Calculated properties

loss of one F atom from adsorbed AlClF to the surface, forming AlCl* and F*, on Al-terminated RuAl(100) by harmonic transition-state theory on RPBE//rev-vdW-DF2 -> log10 of the forward rate constant in s⁻¹ at 200 °C 7.2, log10 of the forward rate constant in s⁻¹ at 300 °C 8.3, log10 of the forward rate constant in s⁻¹ at 400 °C 9.0, log10 kb (s⁻¹ per site, unit coverages) at 300 °C 9.6
O-site F dopant in low-density a-InGaZnO4 (5.53 g/cc), charge -1, as a fluoride ion, with two electrons trapped near it, with F bonded to Zn at 2.02 Å, In at 2.22 Å by r²SCAN (remark: a learned potential made the glass; in a larger cell the conduction band may take its electrons) -> highest harmonic wavenumber of the defect with the host atoms frozen 331 cm⁻¹, Bader charge on that F atom -0.81 e
NiAl(110), terrace coverage 6.5 Cl/nm², etch step *NiCl + *Cl → NiCl2(g) (the Ni is an adatom, and takes Cl from the terrace), 0.92 nm² cell by rev-vdW-DF2//r²SCAN+rVV10 (remark: not checked against measurements; a structure isn't fully relaxed) -> E_rxn to the adsorbed product state 0.07 eV, ΔE_reaction (product adsorbed, most stable form found) -0.07 eV
gas-phase dissociative ionization e⁻ + Mg(iPr-amd)2 → Mg(iPr-amd) + iPr-amd⁺ (rearranged) + 2 e⁻, iPr-amd: N,N'-diisopropylacetamidinato by ωB97M-V//ωB97X-D3(BJ) (remark: not checked against measurements) -> 0 K thermochemical limit for the reaction 10.19 eV
otherwise H-terminated Si(001)-2×1, band of the Ge-H stretch of GeH bonded to Ge and two Si (one mode per cell) at the reacting site after the step H2O(g) → OH* + H* (at the two atoms of one dimer (bare Ge and bare Ge)), 2.4 nm² cell by PBEsol (remark: not checked against measurements; the product may have lower forms) -> infrared band strength per cell for out-of-plane polarisation 21 km/mol
a 3-atom Ir cluster on bare α-MoO3(010), lowest form found, unreacted with the surface by r²SCAN+rVV10 (remark: this method missed its lab check; an atom lies within the surface) -> energy cost of splitting off one atom as an isolated adatom 0.66 eV
the reaction 5/2 Mo(s) + HCHO(g) → Mo2C(s) + 1/2 MoO2(s) + H2(g) by r²SCAN+rVV10//rev-vdW-DF2 (remark: not checked against measurements) -> reaction energy (electronic) -2.65 eV, Gibbs free energy of reaction at 200 °C and 1 bar partial pressure of each gas -2.51 eV, Gibbs free energy of reaction at 300 °C and 1 bar partial pressure of each gas -2.45 eV, Gibbs free energy of reaction at 400 °C and 1 bar partial pressure of each gas -2.39 eV
W in place of one Si atom 3.1 Å below the Si-terminated PtSi(011) surface, axes b < a < c, W relaxes off the site by BEEF-vdW on rescaled rev-vdW-DF2 geometries (remark: the same calculation in rev-vdW-DF2 missed its lab check on pure metals; a host atom moved far off its site) -> ΔE_sub (W from W(s), Si to Si(s)) 2.72 eV, segregation energy E_seg with respect to the same type of site at a depth of 5.1 Å (negative if this site is favoured) -0.81 eV
gas-phase bond fission of SnH(SiH3) yielding Sn(SiH3) + H by r²SCAN-D4//ωB97X-D3(BJ) (remark: not checked against measurements) -> BDE at 0 K 2.49 eV
cubic ordered In0.75Al0.25As in P-43m, carbon interstitial (C_i), an ordered alloy by G0W0@r²SCAN + r²SCAN+rVV10 relaxation energies (remark: a charge may not be stable; a lower state may be missing; spin-orbit coupling matters here, and is left out; not converged with the cell's size; not checked against measurements) -> charge-state transition level (+1/+2) referenced to the VBM 0.31 eV
gas-phase reaction Al(CH3CH(CH2)CH3)2F → AlF + CH3CH(CH3)CH2CH2CH(CH3)CH3 by PBE0-D3(BJ) (remark: not checked against measurements) -> ΔHr(T = 298 K) 86.2 kJ mol⁻¹, ΔS at 298 K and 1 bar 135 J/(mol K)
gaseous CClI2, name: chlorodiiodomethyl radical by binary-encounter-Bethe (BEB) theory on Hartree-Fock orbitals with an ωB97M-V threshold (remark: not checked against measurements) -> σ_ion (total, electron impact, 8 eV) 0.0324 Å², σ_ion (total, electron impact, 10 eV) 0.319 Å², σ_ion (total, electron impact, 12 eV) 1.38 Å², σ_ion (total, electron impact, 15 eV) 3.80 Å², σ_ion (total, electron impact, 20 eV) 7.45 Å², σ_ion (total, electron impact, 30 eV) 11.8 Å²